Calculated properties

Y2O3(111) (bixbyite, hydroxylated, bridging OH: 3.1 nm⁻²), Mo atom (in ClMoO2; bonded to 2 O and Cl, and to O of the surface) of the adsorbed product of the step O-H* + MoO2Cl2 → O-MoO2Cl* + HCl, θ = 0.52 nm⁻² | PBEsol ΔSCF on r2SCAN+rVV10 geometries (remark: its lab check passed, but had no case like this; its calibration, in a metal, may not carry over; the product may have lower forms; less sure, as electrons probably drifted into a level that the hole pulls down; functionals disagree widely; less sure for a transition metal in a compound) | Mo 3d5/2 core-electron binding energy (CEBE) from the adsorbate-free substrate's vacuum level on a scale anchored to one measured line 236.33 eV
Si3N4, nitrogen recoil atom, β-Si3N4 structure, PKA off the threefold axes with 3 Si neighbors, 182-atom supercell, 0 K, recoil direction ~3° from [11-20] and 60° from the direction to a bonded neighbor, impact parameter 1.4 Å with the N atom 2.5 Å ahead, single trajectory, PKA energy 24.8 eV | r²SCAN (remark: not checked against measurements) | highest potential energy of any trajectory frame, referenced to the ideal crystal 20.02 eV
HfSiO4 (I41/amd), Si on Hf's site, charge +2, spin 1, about C1 symmetry | r2SCAN on HSE06 geometries (remark: a lower, rearranged state exists) | N↑ − N↓ summed over all Hf atoms -0.03 electrons | N↑ − N↓ summed over all O atoms 2.07 electrons | N↑ − N↓ summed over all Si atoms -0.04 electrons
neutral loss of C2H4 on electron ionization of gaseous HfF4(C2H4) (products: HfF4⁺ + C2H4 + 2 e⁻) | ωB97M-V//ωB97X-D3(BJ) (remark: not checked against measurements) | thermochemical threshold at 0 K 14.40 eV
the gas-phase dissociative ionization e⁻ + Ta(NH2) → Ta⁺ + NH2 + 2 e⁻ | r2SCAN-D4//ωB97X-D3(BJ) (remark: not checked against measurements; an atom's spin-orbit lowering may be too small) | thermochemical threshold at 0 K 11.37 eV
a free-standing (001) film of 6 cation layers cut from monoclinic (P21/c) Hf0.5Zr0.5O2, Hf and Zr in alternate planes, with 2 NH3 taken up on each face per 27 Å² cell | one-shot HSE06 on r2SCAN+rVV10 orbitals and geometries (remark: not checked against measurements; sensitive to the arrangement of H; the k-mesh can miss a band edge) | EEA from the bulk CB edge on the high-vacuum-level side of the film -0.08 eV | depth of the bulk conduction band minimum below vacuum on the lower-vacuum-level side -0.26 eV
W (110), bare, tricarbonyl(cycloheptatriene)molybdenum adsorbed on a full inhibitor layer of bis(dimethylamino)dimethylsilane (bound by SiMe2(NMe2)2 → SiC4H12N* + C2H6N*; 1.3 per nm²), less one molecule per cell,, 1.48 nm² periodic slab model | optB88-vdW//r2SCAN+rVV10 (remark: not checked against measurements; the adsorbed molecule has taken so much charge that it has all but reacted) | E_ads of the molecule (negative = bound) -4.32 eV
gaseous (CH3)2CHNN | ωB97M-V//ωB97X-D3(BJ) (remark: not checked against measurements) | adiabatic electron affinity for forming the anion as weakly bound fragments 0.64 eV